Crystal & Space group & System & Theory & Result \\
\hline
Cd1 Mg3 O8 Sn2 & Pm & - & DFT-PBEsol & static relative permittivity 13.8 \\
Ac1 La1 Rb2 S4 & P2/m & point defect As$_\text{S}$ (next to 2 Ac, 1 La and 3 Rb), 1 in 16 & r2SCAN+D4 & substitution energy 3.49 eV \\
HfZr3Se12 & Cm & - & HSE06+D3 & alloy formation enthalpy from the P21/m parent compounds HfSe$_3$ and ZrSe$_3$ 0.441 meV/atom \\
O4 Sr2 Zr1 & Pbam & - & DFT-PBEsol & atomic volume 14.7 A^3/atom \\